First-principles data

* TiBr2I2 (Cmmm), +1.8% shear strain between [001] and [100]: CAM-B3LYP theoretical Eg 4.01 eV
* Au₂Ag₅ (#139), +2% biaxial strain in the (100) plane: DFT (r2SCAN) theoretical Eg 0.00 eV
* AuBa (#62): PBEsol+D3(BJ) theoretical Eg 0.00 eV
* Li₂HCl (#166): SCAN theoretical Eg 4.64 eV
* Cl (#61): r2SCAN+D3(BJ) theoretical Eg 2.43 eV
* MoIrCo6 (P4/mmm): OFR2 theoretical Eg 0.00 eV
* CuNbMo14 (Cmmm), at 8 GPa: HLE17 theoretical Eg 0.00 eV
* ZnCd₆ (#148): hybrid DFT (HSE06) theoretical Eg 0.00 eV
* BiNaRb₂ (#194): DFT (r2SCAN) theoretical Eg 0.30 eV
* GaNi₂Ti (#123), on the lattice of TiNi2Al: DFT (r2SCAN) theoretical Eg 0.00 eV
* PbLi₂GeS₃Se (#9): WC theoretical Eg 1.98 eV
* CCl₄ (#121): DD-r2SCANH+SOC theoretical Eg 8.72 eV
* GaAgOS (#14): hybrid DFT (HSE06) theoretical Eg 1.80 eV
* Zr₆TiLu (#187): hybrid DFT (HSE06) theoretical Eg 0.00 eV
* FrK2Hg3Sb2 (R-3m): MS1 theoretical Eg 0.00 eV
* Y₃P₂Bi (#164), at 2 GPa: MVS theoretical Eg 0.00 eV